Relaxed structures from a DFT study of Si at the Σ13 (510)[001] symmetric tilt grain boundary in bcc W

They can include metastable forms and reference structures, such as a clean host or a free molecule. Learned potentials proposed many of the starting structures, and made any amorphous part.

A periodic cell (1 Si and 126 W atoms), relaxed in r2SCAN with the first 18 atoms held:
127
Lattice="4.7535 8.0794 0 -4.7535 8.0794 0 0 0 26.6364" pbc="T T T"
W -0.792 2.791 0
W -0.792 6.003 0
W 2.376 6.003 0
W -2.376 10.87 0
W 0.792 10.87 0
W 0.792 14.082 0
W -2.376 7.832 1.284
W 0.792 7.831 1.284
W 3.961 7.832 1.284
W -2.376 4.611 1.627
W 0.792 4.61 1.627
W -0.792 12.69 1.627
W -2.376 4.611 25.009
W 0.792 4.61 25.009
W -0.792 12.69 25.009
W -2.376 7.832 25.352
W 0.792 7.831 25.352
W 3.961 7.832 25.352
W 0.791 1.624 2.236
W -0.794 9.704 2.236
W 2.375 9.704 2.236
W -0.793 6.505 2.992
W 2.376 6.506 2.992
W 0.792 14.586 2.992
W -0.793 3.417 3.493
W -2.377 11.497 3.494
W 0.792 11.497 3.494
W -2.378 8.413 4.197
W 0.792 8.413 4.196
W 3.961 8.412 4.197
W -2.378 5.271 4.777
W 0.792 5.271 4.774
W -0.792 13.351 4.777
W 0.791 2.183 5.372
W -0.794 10.263 5.374
W 2.375 10.263 5.374
W -3.962 7.145 6.023
W -0.794 7.144 6.019
W 2.376 7.144 6.019
W -0.794 4.039 6.633
W -2.376 12.118 6.633
W 0.791 12.118 6.633
W -2.379 9.014 7.248
W 0.792 9.015 7.245
W 3.962 9.014 7.248
W -2.379 5.892 7.888
W 0.792 5.893 7.873
W -0.791 13.971 7.888
W 0.791 2.811 8.484
W -0.793 10.884 8.49
W 2.375 10.885 8.489
W -3.962 7.746 9.078
W -0.8 7.748 9.06
W 2.383 7.749 9.059
W -0.803 4.653 9.773
W 2.387 4.652 9.774
W 0.792 12.727 9.784
W -0.777 1.589 10.284
W -2.394 9.668 10.285
W 0.792 9.654 10.283
W 0.793 6.459 10.916
W -2.388 6.454 11.019
W -0.781 14.533 11.019
W 0.792 3.479 11.666
W -0.787 11.537 11.671
W 2.372 11.539 11.673
W -3.965 8.325 12.028
W -0.85 8.368 11.969
W 2.432 8.371 11.967
W -0.776 2.078 13.318
W 2.452 5.236 13.309
Si 0.793 7.109 13.316
W 0.792 10.135 13.318
W -2.392 10.157 13.318
W 0.79 13.377 13.317
W -0.872 5.239 13.353
W -3.958 8.326 14.607
W -0.846 8.371 14.667
W 2.435 8.368 14.666
W 0.796 3.476 14.971
W -0.784 11.537 14.964
W 2.374 11.534 14.966
W -2.384 6.454 15.615
W -0.776 14.534 15.614
W 0.797 6.46 15.718
W -0.774 1.587 16.352
W -2.391 9.666 16.352
W 0.794 9.652 16.354
W -0.801 4.652 16.862
W 2.39 4.653 16.862
W 0.794 12.727 16.851
W -3.959 7.744 17.558
W -0.797 7.748 17.576
W 2.386 7.748 17.576
W -0.791 10.884 18.146
W 2.377 10.884 18.146
W 0.793 2.811 18.152
W -2.376 5.891 18.747
W -0.788 13.97 18.748
W 0.795 5.892 18.762
W -2.377 9.013 19.389
W 0.794 9.014 19.391
W 3.965 9.013 19.388
W -0.792 4.038 20.003
W -2.374 12.117 20.003
W 0.794 12.117 20.003
W -3.96 7.145 20.614
W -0.792 7.144 20.617
W 2.379 7.144 20.617
W 0.792 2.183 21.264
W -0.793 10.262 21.262
W 2.377 10.262 21.262
W -2.376 5.271 21.859
W 0.794 5.27 21.863
W -0.79 13.35 21.86
W -2.376 8.412 22.44
W 0.793 8.412 22.44
W 3.963 8.412 22.439
W -0.791 3.417 23.143
W -2.375 11.496 23.143
W 0.793 11.496 23.143
W -0.791 6.506 23.644
W 2.378 6.506 23.644
W 0.794 14.585 23.644
W 0.79 1.623 24.401
W -0.794 9.703 24.401
W 2.375 9.703 24.401

A periodic cell (1 Si and 125 W atoms), relaxed in r2SCAN with the first 18 atoms held:
126
Lattice="4.7535 8.0794 0 -4.7535 8.0794 0 0 0 26.6364" pbc="T T T"
W -0.792 2.791 0
W -0.792 6.003 0
W 2.376 6.003 0
W -2.376 10.87 0
W 0.792 10.87 0
W 0.792 14.082 0
W -2.376 7.832 1.284
W 0.792 7.831 1.284
W 3.961 7.832 1.284
W -2.376 4.611 1.627
W 0.792 4.61 1.627
W -0.792 12.69 1.627
W -2.376 4.611 25.009
W 0.792 4.61 25.009
W -0.792 12.69 25.009
W -2.376 7.832 25.352
W 0.792 7.831 25.352
W 3.961 7.832 25.352
W 0.791 1.626 2.256
W -0.793 9.705 2.258
W 2.376 9.705 2.259
W -0.793 6.513 3.008
W 2.376 6.513 3.007
W 0.792 14.595 3.013
W -0.793 3.426 3.518
W -2.377 11.506 3.518
W 0.792 11.506 3.513
W -2.379 8.422 4.223
W 0.791 8.42 4.222
W 3.961 8.422 4.223
W -2.378 5.285 4.804
W 0.792 5.284 4.805
W -0.792 13.365 4.805
W 0.791 2.196 5.407
W -0.794 10.276 5.409
W 2.376 10.275 5.41
W -3.962 7.165 6.079
W -0.795 7.158 6.058
W 2.377 7.157 6.058
W -0.796 4.057 6.675
W 2.377 4.058 6.675
W 0.791 12.138 6.667
W -2.379 9.03 7.289
W 0.792 9.025 7.285
W 3.962 9.03 7.289
W -2.381 5.915 7.935
W 0.792 5.912 7.938
W -0.789 13.994 7.936
W 0.791 2.829 8.527
W -0.786 10.912 8.527
W 2.367 10.911 8.527
W -0.799 7.761 9.122
W 2.381 7.761 9.123
W -3.963 7.773 9.199
W -0.805 4.691 9.831
W 2.388 4.693 9.831
W 0.791 12.765 9.836
W -0.806 1.612 10.322
W -2.367 9.694 10.32
W 0.79 9.663 10.315
W -2.401 6.48 11.102
W 0.788 6.46 11.08
W -0.772 14.561 11.107
W 0.793 3.472 11.677
W -0.784 11.551 11.698
W 2.368 11.551 11.699
Si -3.958 8.477 11.919
W -0.787 8.322 12.033
W 2.358 8.322 12.034
W -0.783 2.067 13.29
W -0.798 5.296 13.326
W 2.38 5.297 13.322
W -2.384 10.149 13.291
W 0.793 10.129 13.316
W 0.792 13.271 13.329
W -3.959 8.263 14.448
W -0.782 8.307 14.59
W 2.378 8.306 14.591
W 0.795 3.44 14.923
W -0.789 11.518 14.938
W 2.38 11.517 14.938
W -2.38 6.434 15.536
W -0.779 14.512 15.537
W 0.797 6.433 15.555
W -0.768 1.528 16.28
W -2.395 9.608 16.279
W 0.796 9.628 16.312
W -0.79 4.632 16.808
W 2.378 4.631 16.809
W 0.795 12.719 16.812
W -3.959 7.721 17.483
W -0.793 7.723 17.513
W 2.383 7.722 17.513
W 0.794 2.779 18.089
W -0.793 10.862 18.097
W 2.381 10.863 18.097
W -2.375 5.874 18.699
W 0.795 5.875 18.703
W -0.788 13.953 18.699
W -2.377 8.995 19.342
W 3.965 8.994 19.343
W 0.795 8.994 19.35
W -0.791 4.022 19.961
W -2.376 12.102 19.962
W 0.794 12.099 19.962
W -3.96 7.128 20.57
W -0.791 7.129 20.579
W 2.378 7.13 20.579
W 0.793 2.17 21.225
W -0.792 10.249 21.226
W 2.378 10.25 21.226
W -2.375 5.261 21.832
W 0.794 5.261 21.832
W -0.791 13.341 21.832
W -2.376 8.403 22.413
W 0.793 8.402 22.414
W 3.963 8.403 22.414
W -0.791 3.413 23.119
W -2.376 11.492 23.121
W 0.793 11.492 23.12
W -0.791 6.501 23.629
W 2.378 6.501 23.629
W 0.793 14.582 23.627
W 0.79 1.619 24.379
W -0.794 9.699 24.378
W 2.376 9.699 24.378

A periodic cell (1 Si and 125 W atoms), relaxed in r2SCAN with the first 18 atoms held:
126
Lattice="4.7535 8.0794 0 -4.7535 8.0794 0 0 0 26.6364" pbc="T T T"
W -0.792 2.791 0
W -0.792 6.003 0
W 2.376 6.003 0
W -2.376 10.87 0
W 0.792 10.87 0
W 0.792 14.082 0
W -2.376 7.832 1.284
W 0.792 7.831 1.284
W 3.961 7.832 1.284
W -2.376 4.611 1.627
W 0.792 4.61 1.627
W -0.792 12.69 1.627
W -2.376 4.611 25.009
W 0.792 4.61 25.009
W -0.792 12.69 25.009
W -2.376 7.832 25.352
W 0.792 7.831 25.352
W 3.961 7.832 25.352
W 0.791 1.623 2.259
W -0.794 9.703 2.259
W 2.375 9.703 2.257
W -0.794 6.507 3.008
W 2.375 6.508 3.008
W 0.792 14.587 3.008
W -0.793 3.42 3.518
W -2.378 11.499 3.514
W 0.791 11.499 3.517
W -2.379 8.413 4.227
W 0.789 8.412 4.221
W 3.959 8.412 4.221
W -2.379 5.273 4.803
W 0.79 5.274 4.806
W -0.794 13.353 4.806
W 0.79 2.184 5.41
W -0.797 10.263 5.41
W 2.373 10.264 5.41
W -3.963 7.145 6.06
W -0.797 7.144 6.06
W 2.373 7.145 6.058
W -0.794 4.039 6.675
W 2.374 4.04 6.67
W 0.787 12.119 6.675
W -2.38 9.018 7.308
W 0.787 9.012 7.285
W 3.96 9.012 7.285
W -2.38 5.897 7.934
W 0.788 5.894 7.937
W -0.795 13.973 7.938
W 0.792 2.806 8.538
W -0.801 10.885 8.537
W 2.372 10.884 8.538
W -3.966 7.746 9.127
W -0.797 7.746 9.129
W 2.372 7.745 9.123
W -0.796 4.658 9.827
W 2.373 4.659 9.831
W 0.787 12.738 9.828
W -0.797 1.569 10.326
W 0.786 9.649 10.326
W -2.382 9.665 10.392
W -2.383 6.444 11.086
W 0.778 6.452 11.083
W -0.791 14.531 11.084
W 0.797 3.472 11.718
W -0.804 11.549 11.716
W 2.373 11.542 11.697
W -3.969 8.331 12.047
W -0.805 8.331 12.049
W 2.366 8.316 12.038
W -0.8 2.063 13.317
W -0.794 5.25 13.322
W 2.375 5.254 13.32
W 0.799 10.142 13.318
Si -2.376 10.154 13.317
W 0.791 13.329 13.32
W -3.949 8.333 14.587
W -0.786 8.332 14.588
W 2.386 8.318 14.597
W 0.805 3.469 14.92
W -0.797 11.549 14.92
W 2.381 11.541 14.939
W -2.369 6.445 15.548
W 0.793 6.454 15.551
W -0.776 14.533 15.55
W -2.371 9.665 16.244
W -0.786 1.568 16.31
W 0.797 9.648 16.31
W -0.787 4.659 16.807
W 2.381 4.658 16.805
W 0.796 12.738 16.808
W -3.956 7.746 17.507
W -0.787 7.745 17.508
W 2.382 7.744 17.513
W 0.799 2.806 18.098
W -0.793 10.885 18.098
W 2.38 10.884 18.097
W -2.372 5.897 18.702
W 0.796 5.894 18.698
W -0.787 13.973 18.699
W -2.373 9.019 19.328
W 0.795 9.012 19.351
W 3.967 9.012 19.351
W -0.788 4.039 19.96
W -2.373 12.119 19.965
W 0.795 12.119 19.961
W -3.958 7.145 20.576
W -0.791 7.145 20.576
W 2.379 7.145 20.578
W 0.795 2.185 21.225
W -0.792 10.264 21.226
W 2.378 10.264 21.226
W -2.374 5.273 21.834
W 0.795 5.273 21.831
W -0.789 13.352 21.831
W -2.375 8.414 22.409
W 0.794 8.413 22.415
W 3.964 8.413 22.415
W -0.79 3.42 23.119
W -2.375 11.499 23.123
W 0.794 11.499 23.119
W -0.792 6.508 23.628
W 2.378 6.509 23.628
W 0.795 14.587 23.628
W 0.792 1.622 24.378
W -0.793 9.702 24.378
W 2.376 9.703 24.38

A periodic cell (1 Si and 125 W atoms), relaxed in r2SCAN with the first 18 atoms held:
126
Lattice="4.7535 8.0794 0 -4.7535 8.0794 0 0 0 26.6364" pbc="T T T"
W -0.792 2.791 0
W -0.792 6.003 0
W 2.376 6.003 0
W -2.376 10.87 0
W 0.792 10.87 0
W 0.792 14.082 0
W -2.376 7.832 1.284
W 0.792 7.831 1.284
W 3.961 7.832 1.284
W -2.376 4.611 1.627
W 0.792 4.61 1.627
W -0.792 12.69 1.627
W -2.376 4.611 25.009
W 0.792 4.61 25.009
W -0.792 12.69 25.009
W -2.376 7.832 25.352
W 0.792 7.831 25.352
W 3.961 7.832 25.352
W 0.791 1.624 2.247
W -0.794 9.703 2.247
W 2.374 9.703 2.247
W -0.793 6.506 2.999
W 2.375 6.506 3.001
W 0.792 14.586 3.001
W -0.794 3.418 3.505
W -2.378 11.498 3.505
W 0.791 11.498 3.505
W -2.379 8.414 4.209
W 0.792 8.413 4.21
W 3.96 8.412 4.209
W -2.378 5.272 4.79
W 0.792 5.272 4.79
W -0.793 13.352 4.791
W 0.79 2.183 5.392
W -0.795 10.264 5.393
W 2.374 10.262 5.392
W -3.964 7.147 6.042
W -0.794 7.148 6.037
W 2.375 7.146 6.042
W -0.794 4.039 6.653
W 2.376 4.039 6.652
W 0.789 12.118 6.652
W -2.379 9.014 7.269
W 0.79 9.014 7.269
W 3.96 9.013 7.267
W -2.382 5.897 7.902
W 0.795 5.897 7.902
W -0.794 13.976 7.916
W 0.792 2.801 8.511
W -0.795 10.886 8.52
W 2.372 10.88 8.511
W -3.962 7.746 9.106
W -0.795 7.743 9.091
W 2.373 7.746 9.106
W -0.794 4.649 9.773
W 2.377 4.659 9.796
W 0.788 12.738 9.796
W -0.795 1.566 10.312
W -2.378 9.654 10.318
W 0.787 9.653 10.318
W -2.375 6.455 11.03
W 0.785 6.455 11.031
W -0.795 14.532 11.06
W 0.795 3.481 11.667
W -0.793 11.559 11.699
W 2.373 11.558 11.666
W -3.965 8.32 12.039
W -0.799 8.343 12.02
W 2.369 8.32 12.039
W -0.793 2.117 13.318
W 2.326 5.272 13.32
Si -0.792 5.487 13.315
W -2.388 10.158 13.318
W 0.803 10.158 13.317
W 0.838 13.35 13.324
W -3.954 8.321 14.596
W -0.787 8.342 14.613
W 2.381 8.321 14.596
W -0.789 11.558 14.938
W 0.799 3.477 14.971
W 2.376 11.556 14.972
W -2.365 6.455 15.602
W 0.793 6.455 15.602
W -0.786 14.534 15.574
W -0.789 1.565 16.324
W -2.371 9.652 16.318
W 0.793 9.652 16.318
W 2.381 4.658 16.84
W 0.793 12.738 16.84
W -0.79 4.648 16.862
W -3.956 7.745 17.53
W -0.789 7.741 17.544
W 2.379 7.745 17.53
W 0.797 2.801 18.125
W -0.79 10.886 18.116
W 2.376 10.88 18.125
W -2.376 5.896 18.734
W 0.8 5.896 18.734
W -0.788 13.975 18.72
W -2.374 9.013 19.367
W 0.795 9.013 19.367
W 3.964 9.012 19.369
W -0.79 4.038 19.983
W -2.373 12.118 19.984
W 0.793 12.118 19.984
W -3.96 7.146 20.594
W -0.79 7.147 20.599
W 2.379 7.146 20.594
W 0.793 2.183 21.244
W -0.792 10.264 21.243
W 2.377 10.262 21.244
W -2.375 5.271 21.847
W 0.795 5.271 21.847
W -0.79 13.351 21.845
W -2.376 8.413 22.427
W 0.794 8.413 22.427
W 3.963 8.412 22.427
W -0.791 3.418 23.131
W -2.375 11.498 23.131
W 0.794 11.498 23.131
W -0.791 6.506 23.637
W 2.378 6.506 23.635
W 0.794 14.586 23.635
W 0.791 1.623 24.391
W -0.793 9.703 24.391
W 2.375 9.702 24.391

A slab (1 Si and 126 W atoms), relaxed in r2SCAN with the first 18 atoms held:
127
Lattice="4.7535 8.0794 0 -4.7535 8.0794 0 0 0 38.36" pbc="T T F"
W -2.377 4.613 16.933
W 0.791 4.613 16.933
W -0.793 12.692 16.933
W -2.377 7.829 17.267
W 0.791 7.829 17.267
W 3.96 7.829 17.267
W -0.793 2.79 18.548
W -2.377 10.868 18.548
W 0.791 10.869 18.548
W -0.793 6.005 18.559
W 2.375 6.005 18.559
W 0.791 14.084 18.559
W -2.377 7.837 19.839
W 0.791 7.836 19.839
W 3.96 7.837 19.839
W -2.377 4.613 20.189
W 0.791 4.613 20.189
W -0.793 12.692 20.189
W -0.8 8.295 6.497
W 2.389 8.292 6.497
W -3.97 8.42 6.508
W 0.818 3.195 7.038
W -0.941 11.596 7.095
W 2.499 11.587 7.1
W -2.366 6.55 7.544
W 0.791 6.577 7.521
W -0.805 14.623 7.546
W 0.793 9.656 8.106
W -0.818 1.555 8.168
W -2.349 9.627 8.173
W 0.792 12.726 8.749
W -0.784 4.662 8.777
W 2.363 4.665 8.785
W -3.963 7.744 9.42
W -0.777 7.746 9.426
W 2.362 7.748 9.424
W 0.792 2.781 10.067
W -0.789 10.873 10.066
W 2.372 10.873 10.068
W -2.377 5.888 10.654
W 0.79 5.895 10.668
W -0.793 13.968 10.656
W -2.374 9.005 11.262
W 0.792 9.016 11.257
W 3.957 9.006 11.262
W -0.795 4.031 11.902
W -2.376 12.11 11.903
W 0.792 12.115 11.9
W -3.962 7.146 12.509
W -0.792 7.145 12.509
W 2.375 7.145 12.508
W 0.791 2.179 13.167
W -0.793 10.259 13.169
W 2.376 10.259 13.169
W -2.377 5.271 13.762
W 0.791 5.27 13.768
W -0.794 13.351 13.763
W -2.378 8.412 14.337
W 0.791 8.412 14.335
W 3.961 8.412 14.337
W -0.793 3.418 15.049
W -2.378 11.498 15.05
W 0.791 11.499 15.05
W -0.793 6.504 15.552
W 2.376 6.504 15.552
W 0.791 14.583 15.552
W 0.791 1.623 16.308
W -0.793 9.703 16.309
W 2.376 9.703 16.31
W 0.791 1.625 20.813
W -0.793 9.704 20.811
W 2.375 9.704 20.811
W -0.793 6.516 21.56
W 2.376 6.516 21.56
W 0.791 14.595 21.56
W -0.794 3.425 22.066
W -2.377 11.504 22.066
W 0.791 11.504 22.065
W -2.377 8.417 22.771
W 0.791 8.417 22.773
W 3.959 8.417 22.771
W -2.377 5.279 23.351
W 0.791 5.278 23.351
W -0.793 13.358 23.351
W 0.791 2.188 23.96
W -0.793 10.267 23.959
W 2.376 10.267 23.959
W -3.962 7.154 24.61
W -0.792 7.154 24.611
W 2.375 7.154 24.611
W -0.794 4.04 25.204
W 2.377 4.04 25.204
W 0.791 12.118 25.201
W -2.377 9.02 25.838
W 0.791 9.019 25.841
W 3.96 9.02 25.838
W -2.378 5.909 26.463
W 0.791 5.911 26.465
W -0.793 13.988 26.463
W 0.791 2.806 27.082
W -0.792 10.88 27.085
W 2.375 10.88 27.085
W -3.962 7.766 27.698
W -0.803 7.771 27.711
W 2.386 7.771 27.712
W -0.802 4.66 28.298
W 2.384 4.66 28.298
W 0.791 12.735 28.287
W -0.787 1.551 28.919
W -2.384 9.631 28.919
W 0.791 9.616 28.928
W -2.402 6.516 29.604
W 0.791 6.524 29.564
W -0.769 14.596 29.604
W 0.791 3.449 30.208
W -0.779 11.505 30.219
W 2.361 11.505 30.219
W -0.846 8.408 30.818
W 2.429 8.408 30.818
W -3.962 8.483 30.795
W -0.74 5.325 31.316
W 2.322 5.325 31.316
W 0.791 13.312 31.263
W -0.805 2.21 31.858
W 0.791 10.054 31.876
W -2.366 10.29 31.858
Si 0.791 7.114 32.289

A slab (1 Si and 125 W atoms), relaxed in r2SCAN with the first 18 atoms held:
126
Lattice="4.7535 8.0794 0 -4.7535 8.0794 0 0 0 38.36" pbc="T T F"
W -2.377 4.613 16.933
W 0.791 4.613 16.933
W -0.793 12.692 16.933
W -2.377 7.829 17.267
W 0.791 7.829 17.267
W 3.96 7.829 17.267
W -0.793 2.79 18.548
W -2.377 10.868 18.548
W 0.791 10.869 18.548
W -0.793 6.005 18.559
W 2.375 6.005 18.559
W 0.791 14.084 18.559
W -2.377 7.837 19.839
W 0.791 7.836 19.839
W 3.96 7.837 19.839
W -2.377 4.613 20.189
W 0.791 4.613 20.189
W -0.793 12.692 20.189
W -0.8 8.294 6.497
W 2.388 8.291 6.498
W -3.968 8.419 6.508
W 0.813 3.193 7.038
W -0.939 11.595 7.095
W 2.501 11.587 7.099
W -2.367 6.548 7.544
W 0.791 6.577 7.522
W -0.804 14.623 7.546
W 0.792 9.656 8.107
W -0.818 1.554 8.168
W -2.349 9.627 8.172
W 0.792 12.726 8.749
W -0.784 4.662 8.777
W 2.363 4.664 8.784
W -3.963 7.743 9.42
W -0.777 7.745 9.426
W 2.362 7.747 9.425
W 0.791 2.781 10.066
W -0.789 10.873 10.066
W 2.372 10.872 10.068
W -2.377 5.887 10.654
W 0.79 5.894 10.669
W -0.793 13.967 10.656
W -2.374 9.004 11.262
W 0.792 9.015 11.257
W 3.957 9.005 11.262
W -0.795 4.03 11.902
W -2.376 12.109 11.903
W 0.792 12.114 11.9
W -3.962 7.146 12.509
W -0.792 7.144 12.509
W 2.375 7.145 12.508
W 0.791 2.179 13.167
W -0.793 10.259 13.169
W 2.376 10.259 13.169
W -2.377 5.271 13.762
W 0.791 5.269 13.768
W -0.794 13.35 13.763
W -2.378 8.412 14.337
W 0.791 8.412 14.335
W 3.961 8.412 14.336
W -0.793 3.418 15.049
W -2.378 11.498 15.049
W 0.791 11.498 15.049
W -0.793 6.503 15.552
W 2.376 6.504 15.552
W 0.791 14.583 15.552
W 0.792 1.623 16.308
W -0.793 9.703 16.309
W 2.376 9.703 16.309
W 0.792 1.625 20.811
W -0.793 9.704 20.811
W 2.376 9.705 20.809
W -0.793 6.516 21.559
W 2.376 6.516 21.559
W 0.791 14.595 21.559
W -0.793 3.425 22.067
W -2.378 11.503 22.063
W 0.791 11.505 22.067
W -2.378 8.418 22.776
W 0.791 8.418 22.771
W 3.961 8.418 22.771
W -2.378 5.278 23.347
W 0.791 5.278 23.352
W -0.793 13.358 23.352
W 0.791 2.187 23.961
W -0.793 10.266 23.961
W 2.376 10.267 23.959
W -3.962 7.154 24.605
W -0.793 7.154 24.605
W 2.376 7.157 24.611
W -0.793 4.039 25.204
W 2.376 4.04 25.198
W 0.791 12.118 25.204
W 0.791 9.019 25.84
W 3.961 9.019 25.84
W -2.378 9.025 25.855
W -2.378 5.912 26.456
W 0.792 5.907 26.463
W -0.794 13.986 26.463
W 0.795 2.799 27.09
W -0.796 10.879 27.09
W 2.376 10.876 27.088
W -3.967 7.77 27.692
W -0.789 7.77 27.692
W 2.376 7.762 27.709
W -0.796 4.662 28.285
W 2.376 4.658 28.281
W 0.794 12.741 28.285
W -0.791 1.539 28.932
W 0.789 9.619 28.932
W -2.378 9.637 28.972
W -2.378 6.522 29.579
W 0.802 6.522 29.594
W -0.803 14.601 29.594
W 0.78 3.467 30.211
W -0.782 11.546 30.21
W 2.376 11.493 30.22
W -3.997 8.411 30.768
W -0.758 8.411 30.768
W 2.376 8.433 30.829
W -0.88 5.291 31.251
W 2.376 5.308 31.253
W 0.878 13.37 31.251
Si -2.377 10.156 31.756
W -0.791 2.114 31.856
W 0.789 10.194 31.856

A slab (1 Si and 126 W atoms), relaxed in r2SCAN with the first 18 atoms held:
127
Lattice="4.7535 8.0794 0 -4.7535 8.0794 0 0 0 38.36" pbc="T T F"
W -2.377 4.613 16.933
W 0.791 4.613 16.933
W -0.793 12.692 16.933
W -2.377 7.829 17.267
W 0.791 7.829 17.267
W 3.96 7.829 17.267
W -0.793 2.79 18.548
W -2.377 10.868 18.548
W 0.791 10.869 18.548
W -0.793 6.005 18.559
W 2.375 6.005 18.559
W 0.791 14.084 18.559
W -2.377 7.837 19.839
W 0.791 7.836 19.839
W 3.96 7.837 19.839
W -2.377 4.613 20.189
W 0.791 4.613 20.189
W -0.793 12.692 20.189
W -0.8 8.294 6.497
W 2.388 8.292 6.497
W -3.968 8.42 6.508
W 0.813 3.194 7.038
W -0.939 11.595 7.095
W 2.502 11.588 7.099
W -2.367 6.549 7.545
W 0.791 6.577 7.522
W -0.805 14.624 7.546
W 0.792 9.656 8.107
W -0.819 1.554 8.168
W -2.349 9.628 8.173
W 0.792 12.726 8.749
W -0.784 4.662 8.778
W 2.363 4.665 8.784
W -3.963 7.743 9.421
W -0.777 7.746 9.426
W 2.361 7.747 9.425
W 0.791 2.781 10.067
W -0.789 10.873 10.066
W 2.372 10.873 10.068
W -2.377 5.888 10.654
W 0.79 5.894 10.669
W -0.793 13.968 10.656
W -2.374 9.005 11.262
W 0.792 9.016 11.257
W 3.957 9.006 11.262
W -0.795 4.03 11.903
W -2.376 12.11 11.903
W 0.792 12.114 11.9
W -3.962 7.146 12.509
W -0.792 7.145 12.509
W 2.375 7.145 12.509
W 0.791 2.179 13.168
W -0.793 10.259 13.169
W 2.376 10.259 13.169
W -2.377 5.271 13.762
W 0.791 5.269 13.769
W -0.794 13.351 13.763
W -2.378 8.412 14.337
W 0.791 8.412 14.334
W 3.961 8.412 14.336
W -0.793 3.418 15.05
W -2.378 11.498 15.05
W 0.791 11.499 15.05
W -0.793 6.504 15.552
W 2.375 6.504 15.552
W 0.791 14.583 15.552
W 0.791 1.623 16.308
W -0.793 9.703 16.309
W 2.375 9.703 16.309
W 0.791 1.624 20.81
W -0.793 9.704 20.812
W 2.376 9.704 20.811
W -0.793 6.515 21.559
W 2.375 6.515 21.559
W 0.791 14.595 21.562
W -0.793 3.425 22.066
W -2.377 11.504 22.066
W 0.791 11.505 22.066
W -2.377 8.417 22.772
W 0.791 8.418 22.772
W 3.96 8.418 22.772
W -2.378 5.279 23.35
W -0.793 13.358 23.35
W 0.791 5.278 23.352
W 0.791 2.188 23.959
W -0.794 10.268 23.961
W 2.376 10.268 23.961
W -3.962 7.157 24.612
W -0.792 7.154 24.607
W 2.375 7.154 24.607
W -0.793 4.039 25.206
W 2.376 4.039 25.205
W 0.791 12.119 25.205
W -2.375 9.022 25.84
W 0.791 9.019 25.841
W 3.958 9.023 25.84
W -2.378 5.908 26.457
W 0.791 5.902 26.463
W -0.793 13.988 26.457
W 0.791 2.795 27.086
W -0.79 10.88 27.09
W 2.372 10.88 27.09
W -3.962 7.774 27.7
W -0.788 7.766 27.699
W 2.37 7.766 27.698
W -0.799 4.661 28.297
W 2.381 4.661 28.297
W 0.791 12.754 28.295
W -0.811 1.541 28.943
W -2.36 9.62 28.943
W 0.791 9.616 28.934
W -2.376 6.535 29.569
W 0.791 6.515 29.601
W -0.795 14.614 29.569
W 0.791 3.42 30.163
W -0.776 11.513 30.227
W 2.359 11.513 30.227
W -3.962 8.428 30.822
W -0.789 8.412 30.811
W 2.372 8.413 30.811
W -0.805 5.226 31.309
W 2.388 5.225 31.309
W 0.791 13.562 31.253
W -0.815 2.145 31.895
W 0.791 10.118 31.867
W -2.356 10.225 31.895
Si 0.791 3.923 32.793
